Calculated properties

We ran PET-OMat-S (machine-learned potential) on a neutral native scandium interstitial in ScPdSi [#157] (27-atom cell, from the pure elements) and found that its E_form is 3.4 eV. We ran r2SCAN meta-GGA on a neutral vanadium antisite on the titanium site in Ti2V2C3N [#166] (32-atom cell, from the pure elements) and found that its E_form is 1.3 eV. We ran r2SCAN+SOC on a neutral selenium antisite on the sulfur site (site 2 of 2) in Zn8S4Se3Te [#25] (32-atom cell, from the pure elements) (remark: doubtful: it includes the strain energy of another functional's geometry) and found that its E_form is 0.2 eV. When a neutral native phosphorus interstitial in Y2Pd6P3 [#157] (33-atom cell, from the pure elements) is calculated with DFT-LDA (remark: doubtful: it includes the strain energy of another functional's geometry), the E_form is -0.7 eV. We ran SevenNet-0 (machine-learned potential) on a neutral cobalt monovacancy (14-fold site) in FeCoAl [#156] (36-atom cell, from the pure elements) and found that its E_form is 1.3 eV. When a neutral B interstitial in Hf3Ti2Pt3 [P63/mcm] (32-atom cell, from the pure elements) is calculated with SCAN (remark: doubtful: it includes the strain energy of another functional's geometry), the E_form is -0.5 eV. When a neutral gallium monovacancy (site 1 of 2) in BaSrGa2Al2 [#99] (24-atom cell, from the pure elements) is calculated with DFT (PBEsol), the E_form is 2.0 eV. When a neutral S vacancy (next to 2 Mo and 1 Ta) in a sheet of TaMo2S6 (27-atom cell, from the pure elements) is calculated with DFT-LDA (remark: doubtful: it includes the strain energy of another functional's geometry), the E_form is 3.1 eV. When a neutral fluorine monovacancy in BaPbF6 [#166] (24-atom cell, from the pure elements) is calculated with DFT (PBEsol), the E_form is 2.8 eV. We ran HSE06 hybrid DFT on a neutral native platinum interstitial in Sr2Ir3PtGa4 [#115] (30-atom cell, from the pure elements) (remark: doubtful: it includes the strain energy of another functional's geometry) and found that its E_form is 1.3 eV. When a neutral O vacancy (site 1 of 2) in LiGaMn2O6 [R3] (40-atom cell, from the pure elements) is calculated with GAM (remark: doubtful: it includes the strain energy of another functional's geometry), the E_form is 2.0 eV. We ran HSE06 hybrid DFT on a neutral aluminum monovacancy (next to 12 Ti) in Ti8Al3 [#12] (33-atom cell, Al-rich) (remark: doubtful: it includes the strain energy of another functional's geometry) and found that its E_form is 3.8 eV. When a neutral native nitrogen interstitial in Zr6CN [#163] (32-atom cell, from the pure elements) is calculated with DFT (PBEsol), the E_form is -3.9 eV. We ran r2SCAN meta-GGA on a neutral Ga-on-Si antisite (4-fold site) in La2Ni4GaSi3 [P-4m2] (30-atom cell, from the pure elements) and found that its E_form is 0.4 eV. When a neutral indium monovacancy (next to 12 Cu and 4 In) in AgCu8In3 [#156] (36-atom cell, from the pure elements) is calculated with r2SCAN+D4 (remark: doubtful: it includes the strain energy of another functional's geometry), the E_form is 1.3 eV. We ran HSE06 hybrid DFT on a neutral aluminum antisite on the sulfur site (site 3 of 3) in Al2S3 [#12] (60-atom cell, Al-rich) (remark: doubtful: it includes the strain energy of another functional's geometry) and found that its E_form is 2.3 eV. When a neutral platinum monovacancy (site 2 of 4) in Hf2Pt9Ga [#123] (24-atom cell, from the pure elements) is calculated with optB88-vdW (remark: doubtful: it includes the strain energy of another functional's geometry), the E_form is 1.9 eV. When neutral interstitial boron in Rh3PtTe8 [#12] (36-atom cell, from the pure elements) is calculated with HSE06 hybrid DFT (remark: doubtful: it includes the strain energy of another functional's geometry), the E_form is 1.8 eV. When a neutral Ga-on-Sc antisite (site 1 of 2) in Sc2In3GaN6 [P3m1] (36-atom cell, from the pure elements) is calculated with DFT-LDA (remark: doubtful: it includes the strain energy of another functional's geometry), the E_form is 4.3 eV. When a neutral tungsten antisite on the rhodium site in Mg3WRh4 [#139] (32-atom cell, from the pure elements) is calculated with PET-OMAD-S (machine-learned potential), the E_form is 2.8 eV. We ran HSE06 hybrid DFT on a neutral Pt vacancy in HfPtGa6 [R-3m] (32-atom cell, from the pure elements) (remark: doubtful: it includes the strain energy of another functional's geometry) and found that its E_form is 2.5 eV. We ran PET-OMat-S (machine-learned potential) on a neutral aluminum antisite on the indium site in Sc5In2AlN8 [#21] (48-atom cell, from the pure elements) and found that its E_form is -2.8 eV. When a neutral palladium monovacancy in Pd2ZnIn [#225] (32-atom cell, from the pure elements) is calculated with HSE06 hybrid DFT (remark: doubtful: it includes the strain energy of another functional's geometry), the E_form is 1.2 eV. We ran HSE06 hybrid DFT on a neutral silicon monovacancy in LiTaRuSi [#216] (32-atom cell, from the pure elements) (remark: doubtful: it includes the strain energy of another functional's geometry) and found that its E_form is 5.7 eV. When a neutral aluminum antisite on the titanium site in TiNiAl2 [#156] (36-atom cell, from the pure elements) is calculated with DFT (PBEsol), the E_form is -0.4 eV. We ran SevenNet-0 (machine-learned potential) on a neutral Ni vacancy in Sr2NiCu [R3m] (28-atom cell, from the pure elements) and found that its E_form is 0.4 eV. When a neutral aluminum monovacancy (site 4 of 6) in Al8As3Sb5 [#6] (64-atom cell, from the pure elements) is calculated with SCAN (remark: doubtful: it includes the strain energy of another functional's geometry), the E_form is 3.2 eV. We ran DFT (PBEsol) on a neutral vanadium antisite on the titanium site (site 2 of 4) in ZrTi4VN6 [#1] (36-atom cell, from the pure elements) and found that its E_form is 1.6 eV. We ran r2SCAN meta-GGA on a neutral magnesium monovacancy in MgCu5 [#191] (36-atom cell, Cu-rich) (remark: doubtful) and found that its E_form is 2.0 eV. We ran SevenNet-l3i5 (machine-learned potential) on a neutral copper monovacancy in LiLa2CuO2S2 [#115] (32-atom cell, from the pure elements) and found that its E_form is 0.5 eV. When a neutral zirconium antisite on the hafnium site (site 2 of 2) in Hf4ZrTiN6 [#143] (36-atom cell, from the pure elements) is calculated with HSE06 hybrid DFT (remark: doubtful: it includes the strain energy of another functional's geometry), the E_form is -0.1 eV. When a neutral strontium monovacancy in Sr2Ir3CuGa4 [#115] (30-atom cell, from the pure elements) is calculated with PET-MAD-S 1.6 (machine-learned potential), the E_form is 3.5 eV.